Formula; Symmetry; Case; Method; Remark; Result
scrutinyite (lead dioxide); -; substitutional Fe impurity at the Pb site, x_Fe = 25%; GGA-PBEsol; doubtful: the moment doesn't fit the electron count, so bands are partly filled on this k-mesh; "total spin magnetic moment of the cell 2.14 Bohr magnetons; highest spin moment of any atom 1.679 Bohr magnetons"
Mg12W6O29N; Cm; -; GGA-PBEsol; -; highest spin moment of any atom 0.526 Bohr magnetons
W6P5N; P-62m; -; vdW-DF2; -; density of states N(E) averaged over approximately E_F ± 0.4 eV 0.459 states/eV per atom
Ag3SF2; Immm; (010) surface plane, 7.3 Å slab; r²SCAN; -; workfunction 5.17 eV
Ca2GaSi; Amm2; (010) surface plane, 6.6 Å slab; SevenNet-0 (machine-learned potential); -; surface energy per unit area 0.74 J/m2
Sr2CuNi3Sb4; C222; substitutional Ag impurity at the Ni site (5-fold site), 1 out of 9; r²SCAN; -; substitutional energy 0.53 eV
BaCa3Pd; I4mm; Au substituting for Pd, 1 in 5; GGA-PBEsol; -; substitutional energy -0.22 eV
aluminum niobate; I41md; -; HSE; -; "lattice parameter a 6.457 angstrom; cell length c 5.894 angstrom; calculated density 4.970 g/cc; mean nearest-neighbour (NN) spacing 1.888 angstrom; separation of the closest pair of atoms 1.874 angstrom"
CrIrGa2; Fm-3m; (110) surface, 8.5 Å film; HSE; -; "density of states N(E) averaged over approximately E_F ± 0.2 eV 0.277 states/eV per atom; spin polarization near the Fermi level -18.28 %; highest spin moment of any atom 3.716 Bohr magnetons"
HoOH; F-43m; (110) surface, 5.5 Å film; GGA-PBEsol; doubtful: the run may have ended in a false, metastable or unconverged electronic or spin state; E_vac − E_CBM 3.50 eV
CuCd2InS4; I-42m; (100) surface plane, 11.3 Å slab; HSE; -; ionisation energy 5.65 eV
Co2FeGe; Pm-3m; -; PET-OMat-S (machine-learned potential); -; "G_H 67.06 GPa; isotropic Young's modulus in the Voigt–Reuss–Hill (VRH) scheme 177.0 GPa; elastic tensor component C11 221.4 GPa; elastic tensor component C12 134.9 GPa; elastic tensor component C44 90.00 GPa; Γ-point frequency of the computational cell's topmost phonon branch 276.3 cm⁻¹"
TaCr2; Fd-3m; Re substituting for Ta, 1 in 8; r²SCAN; -; density of states N(E) averaged over approximately E_F ± 0.4 eV 1.041 states/eV per atom
Rb2ZrBr6; Fm-3m; (111) surface plane, 12.3 Å slab; r2SCAN+rVV10; -; surface energy per unit area 0.14 J/m2
CrRh2; P63/mmc; (10-10) surface plane, 9.2 Å slab; GGA-PBEsol; doubtful; magnetic moment 0.11 μB/atom
In4GaAs4Sb; Cm; neutral As vacancy (site 2 of 4), 30-atom cell, μ_i = μ_i(pure element); PBEsol+D3(BJ); doubtful: it includes the strain energy of another functional's geometry; defect formation energy 2.64 eV